1. clean tungsten (110) surface, reaction C4H7O* + H2 → butanal + H* at a full inhibitor layer of butanal (bound by butanal → C4H7O* + ½ H2; 4.0 per nm²), supercell area 1.48 nm², p_gas = 10 Pa: transition-state theory on optB88-vdW//r2SCAN+rVV10 (remark: r2SCAN+rVV10 missed its lab check on layers' densities and losses; a lower path may exist; the loss may only thin the layer; the saddle may be that of another motion) log10 of the site-normalized net reaction rate in s⁻¹ at 150 °C, with competing channels neglected -11.1, log10 of the site-normalized net reaction rate in s⁻¹ at 250 °C, with competing channels neglected -8.3, log10 of the site-normalized net reaction rate in s⁻¹ at 350 °C, with competing channels neglected -6.5, log10 of the site-normalized net reaction rate in s⁻¹ at 450 °C, with competing channels neglected -5.1
2. post-reaction complex of the silylation AlH(CH3)2 + Si2Cl6 → Al(SiCl3)(CH3)2 + SiHCl3 in the gas phase, multiplicity = 1: r2SCAN-D4//ωB97X-D3(BJ) (remark: not checked against measurements) enthalpy relative to the separated reactants at 298 K -51.3 kJ mol⁻¹